Task: estimate the r2SCAN ΔSCF result for the complex formed by a magnesium-on-scandium substitution and an oxygen-site vacancy (Mg_Sc–V_O) in cubic scandium sesquioxide (Ia-3) (charge -1, on the Sc site with 6 O at 2.12 Å, atom: Mg with 5 O at 2.08 to 2.13 Å, part of the defect) (remark: such values missed their lab check, which had only other elements; the frozen core may make Mg's shifts 10 to 20% too large).
Answer: core-level Mg 2p binding-energy shift (relative to Mg on Sc's site at charge -1) -0.35 eV, initial-state part of the Mg 2p shift (relative to Mg on Sc's site at charge -1) 0.04 eV and final-state (screening) part of the Mg 2p shift (relative to Mg on Sc's site at charge -1) -0.39 eV

Q: What does r2SCAN ΔSCF give for the complex formed by a carbon-on-boron substitution and a magnesium-on-boron substitution (C_B–Mg_B) in c-boron nitride (charge 0, atom: Mg with 4 N at 1.81 to 1.84 Å, part of the defect) (remark: such values missed their lab check, which had only other elements; the frozen core may make Mg's shifts 10 to 20% too large)?
A: The core-level Mg 2p binding-energy shift (relative to Mg on B's site at charge -1) is 0.78 eV, the initial-state part of the Mg 2p shift (relative to Mg on B's site at charge -1) is 0.77 eV and the final-state (screening) part of the Mg 2p shift (relative to Mg on B's site at charge -1) is 0.01 eV.